MACE-MPA-0 (machine-learned potential) predicts that CuZrBa in P4/nmm (remark: doubtful: it relaxed to a cell whose proportions differ from the given one's by over 8%) has a G_VRH of 11.97 GPa, a VRH-averaged elastic modulus E of 32.26 GPa, a c11 of 53.14 GPa, a c12 of 27.64 GPa, a c13 of 32.27 GPa and a c33 of 34.67 GPa.

PET-OMat-S (machine-learned potential) predicts that SrNiCu2 in R3m has a G_VRH of 26.35 GPa, a VRH-averaged elastic modulus E of 68.93 GPa, a c11 of 140.6 GPa, a c12 of 57.36 GPa, a c13 of 21.18 GPa and a c33 of 86.03 GPa.

PET-OMat-S (machine-learned potential) gives BeCu2GeTe2Se2 in C2 a G_VRH of 27.74 GPa, a VRH-averaged elastic modulus E of 71.40 GPa, a maximum zone-centre vibrational frequency of the computational cell of 440.8 cm-1, an E_mix (ref. BeCu2GeTe4 and BeCu2GeSe4, both I-4) of 21.31 meV/atom, a ν (Hill average) of 0.287 and a speed of sound (longitudinal, polycrystalline) of 4.106 km/s.

PET-MAD-S 1.6 (machine-learned potential) predicts that ordered Mg0.2Cd0.8Se0.6Te0.4 in R3m has a G_VRH of 15.36 GPa, a VRH-averaged elastic modulus E of 41.15 GPa, a c11 of 66.82 GPa, a c12 of 31.75 GPa, a c13 of 28.59 GPa and a c33 of 72.94 GPa.

PET-OMat-S (machine-learned potential) gives Ca2La4Hf2ON in I4/mmm a G_VRH of 32.42 GPa, a VRH-averaged elastic modulus E of 81.65 GPa, a c11 of 103.5 GPa, a c12 of 29.12 GPa, a c13 of 37.88 GPa and a c33 of 91.77 GPa.

MACE-MPA-0 (machine-learned potential) predicts that Mo6RuNi in Pm-3 has a G_VRH of 86.61 GPa, a VRH-averaged elastic modulus E of 234.6 GPa, a c11 of 425.5 GPa, a c12 of 189.4 GPa, a c44 of 70.26 GPa and a ν (Hill average) of 0.354.

PET-OMAD-S (machine-learned potential) gives GaB2As2Sb in I-4m2 a G_VRH of 59.81 GPa, a VRH-averaged elastic modulus E of 148.0 GPa, a c11 of 180.4 GPa, a c12 of 32.65 GPa, a c13 of 63.84 GPa and a c33 of 165.2 GPa.

PET-MAD-S 1.6 (machine-learned potential) predicts that Ta2TiSi2 in P4/mbm has a G_VRH of 127.6 GPa, a VRH-averaged elastic modulus E of 305.8 GPa, a c11 of 337.9 GPa, a c12 of 82.78 GPa, a c13 of 86.69 GPa and a c33 of 335.1 GPa.

MACE-MPA-0 (machine-learned potential) predicts that Ti2NbGe3 in P-6m2 has a G_VRH of 37.43 GPa, a VRH-averaged elastic modulus E of 102.8 GPa, a c11 of 150.6 GPa, a c12 of 119.9 GPa, a c13 of 123.1 GPa and a c33 of 189.4 GPa.

PET-OMAD-S (machine-learned potential) predicts that ScY3S4 in Pm-3m has a G_VRH of 43.52 GPa, a VRH-averaged elastic modulus E of 114.2 GPa, a maximum zone-centre vibrational frequency of the computational cell of 321.3 cm-1, an E_mix (ref. ScS and YS, both Fm-3m) of 26.21 meV/atom, a ν (Hill average) of 0.311 and a speed of sound (longitudinal, polycrystalline) of 5.845 km/s.

DFT (PBEsol) predicts that In3ScO6 in R3 has a G_VRH of 66.51 GPa, a VRH-averaged elastic modulus E of 176.7 GPa, a c11 of 287.8 GPa, a c12 of 152.3 GPa and a c13 of 116.7 GPa.

MACE-MPA-0 (machine-learned potential) predicts that Co2RuV in P4/mmm has a G_VRH of 122.4 GPa, a VRH-averaged elastic modulus E of 314.9 GPa, a c11 of 341.6 GPa, a c12 of 197.2 GPa, a c13 of 189.8 GPa and a c33 of 372.7 GPa.

GFN1-xTB (tight binding) predicts that B4NP2As in Pm has a G_VRH of 103.7 GPa, a VRH-averaged elastic modulus E of 262.6 GPa, a ν (Hill average) of 0.266, a Vickers hardness (empirical model) of 15.66 GPa, a speed of sound (longitudinal, polycrystalline) of 9.273 km/s and a S-wave velocity of the polycrystalline material of 5.237 km/s.

PET-MAD-S 1.6 (machine-learned potential) gives Zr3C2 in P-3m1 a G_VRH of 74.09 GPa, a VRH-averaged elastic modulus E of 183.9 GPa, a c11 of 288.2 GPa, a c12 of 72.97 GPa, a c13 of 47.26 GPa and a c33 of 185.8 GPa.

MACE-MPA-0 (machine-learned potential) predicts that MgSeO4 in I-4 has a G_VRH of 8.02 GPa, a VRH-averaged elastic modulus E of 20.25 GPa, a c11 of 28.69 GPa, a c12 of 0.11 GPa, a c13 of 11.39 GPa and a c33 of 26.92 GPa.

DFT (PBEsol) predicts that GeTiO4 in P2/c has a G_VRH of 111.8 GPa, a VRH-averaged elastic modulus E of 289.2 GPa, a ν (Hill average) of 0.293, a speed of sound (longitudinal, polycrystalline) of 8.533 km/s and a S-wave velocity of the polycrystalline material of 4.614 km/s.